When cubic Rb$_2$TlGaF$_6$ (Fm$\bar{3}$m) is calculated with r2SCAN meta-GGA, the cell volume per atom is 18.3 Å³ per atom.